First-principles data

| compound | space group | method | result |
|---|---|---|---|
| NpGaTlBr$_{6}$ | P4$_{2}$nm | r2SCAN+U | Np 6d orbital occupancy per atom 2.2; Np 5f orbital occupancy per atom 3.8; mean energy of the filled neptunium 5f states measured from the valence band edge -1.78 eV; Br 4p orbital occupancy per atom 5.3; mean energy of the filled bromine 4p states measured from the valence band edge -2.11 eV |
| zinc-blende BiIn | - | r2SCAN+rVV10 | shear modulus 16.4 GPa; elastic modulus 42.9 GPa; Poisson's ratio σ 0.31; D$_{calc}$ 7.11 g/cm^3; hydrostatic bulk modulus 38.3 GPa; Ranganathan–Ostoja-Starzewski anisotropy index 0.74 |
| MoSc$_{2}$C$_{2}$ | C2/c | r²SCAN | reflectance at 450 nm 38 %; reflectance at 550 nm 33 %; reflectance at 633 nm 41 %; reflectance at 650 nm 44 % |
| C24H27N3O8SZn | P1 | r2SCAN+rVV10 | Bader volume averaged over N sites 13.3 Å3; Bader volume averaged over H sites 5.4 Å3; Bader volume averaged over Zn sites 9.4 Å3; Bader volume averaged over C sites 9.9 Å3; Bader volume averaged over O sites 17.0 Å3; Bader volume averaged over S sites 5.6 Å3 |
| In$_{3}$ScF$_{6}$ | I4/m | r²SCAN | splitting of the top two valence bands 0.98 eV |
| CaLaNi4Ge4 | P4/mmm | r²SCAN | nearest-neighbour bond length d(Ni–Ge) 2.36 Å; nearest-neighbour bond length d(Ca–Ge) 3.20 Å; nearest-neighbour bond length d(La–Ge) 3.22 Å |
| C$_{28}$H$_{26}$Mn$_{2}$N$_{4}$O$_{10}$ | P$\bar{1}$ | r2SCAN+rVV10 | nearest-neighbour bond length d(H–O) 0.98 Å; nearest-neighbour bond length d(H–C) 1.08 Å; nearest-neighbour bond length d(C–O) 1.24 Å; nearest-neighbour bond length d(N–C) 1.34 Å; nearest-neighbour bond length d(Mn–O) 2.06 Å |
| Ta$_{3}$ZrB$_{4}$ | Pmm2 | r²SCAN | L* 75; CIELAB red-green coordinate a* 3; b* 5; chroma (C*$_{ab}$) 5 |
| Sc2Mn2Fe15 | R-3m | r²SCAN | J$_{s}$ 2.02 T; spin polarisation at the Fermi level -59 % |
| V$_{2}$CrTe$_{6}$ | C2/m | r2SCAN+rVV10 | electric field gradient V$_{zz}$ at Cr -1.12 ×10²¹ V/m²; quadrupole asymmetry parameter for chromium 0.68; absolute value of the nuclear quadrupole coupling constant of chromium 4.06 MHz; Cr NQR frequency ν$_{NQR}$ (highest line) 2.18 MHz; electric field gradient V$_{zz}$ at V 2.99 ×10²¹ V/m²; quadrupole asymmetry parameter for vanadium 0.97 |
| In$_{4}$Ba$_{3}$Ge$_{4}$ | Immm | r²SCAN | bare plasma frequency ω$_{pl}$ 3.40 eV; rms electron group velocity at E$_{F}$ 6.94 ×10⁵ m/s; ρ$_{0λ}$ product 31.3 ×10⁻¹⁶ Ω m²; lowest Drude plasma frequency 2.95 eV; largest principal plasma frequency 3.69 eV; product of resistivity and electron mean free path along the most favourable axis 26.2 ×10⁻¹⁶ Ω m² |
| Ba2Rh3IrSb4 | P-4m2 | r²SCAN | Ba 5d contribution to N(E$_{F}$) in states per eV per Ba atom 0.40; Rh 4d contribution to N(E$_{F}$) in states per eV per Rh atom 0.53; Ir 5d contribution to N(E$_{F}$) in states per eV per Ir atom 0.73; Sb 5s contribution to N(E$_{F}$) in states per eV per Sb atom 0.031; Sb 5p contribution to N(E$_{F}$) in states per eV per Sb atom 0.35 |
| Y$_{3}$SrS$_{4}$ | Cmmm | r²SCAN | Sr 4d contribution to N(E$_{F}$) in states per eV per Sr atom 0.30; Y 4d contribution to N(E$_{F}$) in states per eV per Y atom 0.78; S 3p contribution to N(E$_{F}$) in states per eV per S atom 0.065 |
| ordered NaSn$_{0.5}$Ge$_{0.5}$O$_{2}$ | Pmn2$_{1}$ | r²SCAN | average electron effective mass 0.68 m0 |
| YBi2ScO6 | R3 | r²SCAN | nearest-neighbour bond length d(Sc–O) 2.08 Å; nearest-neighbour bond length d(Y–O) 2.19 Å; nearest-neighbour bond length d(Bi–O) 2.23 Å |
| Ga$_{3}$NaK$_{2}$F$_{12}$ | R$\bar{3}$m | r²SCAN | theoretical band gap 6.37 eV |
| RaCuO2 | Cmcm | r2SCAN shifted to the HSE06 gap | refractive index n$_{a}$ at 589 nm 1.90; RI at 589 nm (along b) 2.09; n$_{c}$(589 nm) 3.16 |
| In$_{4}$ZnPt | P4/mmm | r²SCAN | elastic constant C$_{11}$ 114 GPa; elastic constant C$_{12}$ 55.7 GPa; elastic constant C$_{13}$ 53.3 GPa; elastic constant C$_{33}$ 98.4 GPa; elastic constant C$_{44}$ 35.3 GPa; elastic constant C$_{66}$ 26.6 GPa |
| La$_{5}$O$_{4}$F$_{7}$ | C2 | r²SCAN | Bader volume averaged over La sites 18.1 Å3; Bader volume averaged over O sites 14.8 Å3; Bader volume averaged over F sites 13.8 Å3 |
| Cs$_{8}$OCl$_{3}$F$_{3}$ | R$\bar{3}$m | r2SCAN+rVV10 | splitting of the top two valence bands 0.00 eV |
| Pt$_{2}$Fe | P$\bar{6}$2m | r²SCAN | shear modulus 81.1 GPa; elastic modulus 218 GPa; Poisson's ratio σ 0.34; D$_{calc}$ 17.1 g/cm^3; hydrostatic bulk modulus 232 GPa; Ranganathan–Ostoja-Starzewski anisotropy index 0.18 |
| SnInTe$_{2}$ | R$\bar{3}$m | r2SCAN+rVV10 | L* 86; CIELAB red-green coordinate a* -4; b* 4; chroma (C*$_{ab}$) 6 |
| Rh$_{5}$Sc$_{2}$Sb | Pbam | r²SCAN | Sb 5p orbital occupancy per atom 3.3; barycentre of the filled part of the Sb 5p band referenced to the Fermi energy -4.56 eV |
| Bi$_{4}$InSr$_{2}$ | I4/mmm | r2SCAN+rVV10 | absolute value of the nuclear quadrupole coupling constant of indium 96.4 MHz; In NQR frequency ν$_{NQR}$ (highest line) 16.1 MHz; electric field gradient V$_{zz}$ at Bi -73.1 ×10²¹ V/m²; quadrupole asymmetry parameter for bismuth 0.61; absolute value of the nuclear quadrupole coupling constant of bismuth 746 MHz; Bi NQR frequency ν$_{NQR}$ (highest line) 120 MHz |
| ordered Cs$_{0.2}$Rb$_{0.8}$I | R$\bar{3}$m | HSE06 | theoretical smallest direct gap 4.92 eV; theoretical band-gap energy (incl. SOC) 4.58 eV; theoretical direct band gap with SOC 4.58 eV |
| NiCu4Zn3 | C2/m | r²SCAN | ε$_{1}$ at 633 nm -16; ε$_{2}$ at 633 nm 19 |
| HfNaCl$_{14}$ | P1 | r2SCAN+rVV10 | shortest Cl–Cl distance 2.00 Å; nearest-neighbour bond length d(Hf–Cl) 2.38 Å; nearest-neighbour bond length d(Na–Cl) 2.73 Å |
| SnCaP | P4/nmm | r2SCAN+rVV10 | electric field gradient V$_{zz}$ at P 7.68 ×10²¹ V/m²; quadrupole asymmetry parameter for phosphorus 0.00 |
| Ca$_{3}$Rb$_{4}$H$_{10}$ | I4/mmm | r²SCAN | enthalpy of formation -0.47 eV per atom |
| C$_{26}$H$_{24}$Cl$_{2}$CoN$_{4}$O$_{8}$ | P$\bar{1}$ | HSE06 | theoretical smallest direct gap 3.47 eV |
| C15H16N2O5 | P21 | r2SCAN+rVV10 shifted to the HSE06 gap | direct-transition absorption onset at α = 1 × 10⁴ cm⁻¹ 3.65 eV; theoretical excess of the optical onset over the energy gap 0.01 eV; direct-transition absorption onset at α = 10 × 10⁴ cm⁻¹ 3.70 eV; absorption coefficient at 589 nm from direct transitions 0.00 per μm; ideal solar cell efficiency η (thickness L = 0.5 μm, direct absorption) 0.7 % |
| SnSc | I4$_{1}$/amd | r²SCAN | enthalpy of formation -0.69 eV per atom |